Computed values

formula  space group  system  theory  result
Nb₅Pd₄As₄  -  (110)-oriented slab, ~7 Å thick, outermost Pd replaced by Ni  DFT (PBEsol)  calculated VBM–CBM gap 0.00 eV
AlNbCN (112̄0) surface  P3m1, trigonal  film 6.4 angstroms in thickness  DFT (PBEsol)  E_surf 1.71 J m⁻²